First-principles data

* tetragonal Cs₂KRbSe₂ [P4̄m2, no. 115], on the lattice of Cs2KRbTe2: PBEsol lowest optical phonon at the zone centre (negative if imaginary) 17.26 cm⁻¹, mean electronic relative permittivity 3.419, long-wavelength refractive index (mean over directions) 1.849
* cubic TiNH [F4̄3m, no. 216], on the lattice of ZrNH: B1WC lowest optical phonon at the zone centre (negative if imaginary) -315.9 cm⁻¹
* monoclinic Nb₃W₅ [C2, no. 5]: SevenNet-l3i5 (machine-learned potential) lowest optical phonon at the zone centre (negative if imaginary) 96.64 cm⁻¹
* tetradymite (Bi2Te2S) [R-3m]: HSE06+D3(BJ) lowest optical phonon at the zone centre (negative if imaginary) 40.72 cm⁻¹
* PbO2 [I41/amd], +3% biaxial strain in the (100) plane: LDA lowest optical phonon at the zone centre (negative if imaginary) -46.96 cm⁻¹
* tetragonal KRb₂F₃ [I4/mmm, no. 139]: PBEsol lowest optical phonon at the zone centre (negative if imaginary) -121.8 cm⁻¹, mean electronic relative permittivity 1.859, long-wavelength refractive index (mean over directions) 1.363, birefringence (extraordinary less ordinary index) -0.022
* tetragonal Al₂S₂Te [I4₁md, no. 109]: PBEsol lowest optical phonon at the zone centre (negative if imaginary) 54.06 cm⁻¹, mean electronic relative permittivity 5.954, mean lattice thermal conductivity at 300 K 3.736 W/(m K), lattice thermal conductivity across the c axis at 300 K 3.645 W/(m K), lattice thermal conductivity along the c axis at 300 K 3.918 W/(m K), mean lattice thermal conductivity at 300 K with a single isotope of each element 3.780 W/(m K)
* Pd5Pt [P4/mmm]: PBEsol lowest optical phonon at the zone centre (negative if imaginary) 66.06 cm⁻¹
* trigonal Hf₂ZrCN₂ [P3m1, no. 156], -1.5% uniaxial strain along [11-20]: r2SCAN lowest optical phonon at the zone centre (negative if imaginary) 97.25 cm⁻¹
* rhombohedral V₃Mo₃Sn₂ [R32, no. 155]: PBEsol lowest optical phonon at the zone centre (negative if imaginary) 105.3 cm⁻¹, resistivity from phonons at 300 K (in the basal plane) 54.15 μΩ cm, resistivity from phonons at 300 K (along c) 50.33 μΩ cm, electron-phonon coupling constant λ 0.371, electrons' mean free path at 300 K 3.984 nm
* cubic TiRu₂ [Fd3̄m, no. 227]: WC lowest optical phonon at the zone centre (negative if imaginary) -68.16 cm⁻¹
* příbramite (copper antimony diselenide) [Pnma, no. 62]: PBEsol lowest optical phonon at the zone centre (negative if imaginary) 21.70 cm⁻¹
* orthorhombic Li₂HgSiS₂Se₂ [Fmm2, no. 42]: PBEsol lowest optical phonon at the zone centre (negative if imaginary) 38.52 cm⁻¹, mean electronic relative permittivity 6.335, long-wavelength refractive index (mean over directions) 2.517
* tetragonal FePdCu₂ [P4mm, no. 99], +2% uniaxial strain along [100]: EAM (force field) lowest optical phonon at the zone centre (negative if imaginary) 122.6 cm⁻¹
* monoclinic Mg₄InGaNb₂N₈ [Pm, no. 6]: r2SCAN lowest optical phonon at the zone centre (negative if imaginary) 110.8 cm⁻¹, mean electronic relative permittivity 5.396, long-wavelength refractive index (mean over directions) 2.323
* monoclinic PtAu₂ [C2/m, no. 12]: HSE06 lowest optical phonon at the zone centre (negative if imaginary) 76.76 cm⁻¹
* orthorhombic NiPtCuAl [Pmmm, no. 47]: r2SCAN lowest optical phonon at the zone centre (negative if imaginary) 133.4 cm⁻¹
* scheelite-type YVO4 [I41/a], -1% biaxial strain in the (100) plane: PBEsol lowest optical phonon at the zone centre (negative if imaginary) 149.7 cm⁻¹, mean electronic relative permittivity 5.108, long-wavelength refractive index (mean over directions) 2.260 [lab value: unstrained YVO4 (zircon type, I41/amd): refractive index = 1.98 (at 589 nm, synthetic)]
* tetragonal Au₂AgGa [P4/mmm, no. 123]: PBEsol lowest optical phonon at the zone centre (negative if imaginary) 55.92 cm⁻¹
* orthorhombic Mg₂Ru₃In [Cmmm, no. 65]: WC lowest optical phonon at the zone centre (negative if imaginary) -104.7 cm⁻¹
* Ga5P2As2Sb [Imm2]: PBEsol lowest optical phonon at the zone centre (negative if imaginary) 50.09 cm⁻¹, mean lattice thermal conductivity at 300 K 17.58 W/(m K), mean lattice thermal conductivity at 300 K with a single isotope of each element 17.92 W/(m K)
* rhombohedral CsRbK₂MgAs₂ [R3m, no. 160]: r2SCAN lowest optical phonon at the zone centre (negative if imaginary) 30.11 cm⁻¹
* tetragonal Co₄Al₃Ge [P4/mmm, no. 123], -3% biaxial strain in the (001) plane, other dimensions held: MACE-MPA-0 (machine-learned potential) lowest optical phonon at the zone centre (negative if imaginary) 125.6 cm⁻¹
* tetragonal LaAgSi [I4₁md, no. 109], +1.2% biaxial strain in the (001) plane: PET-MAD-S 1.6 (machine-learned potential) lowest optical phonon at the zone centre (negative if imaginary) 67.18 cm⁻¹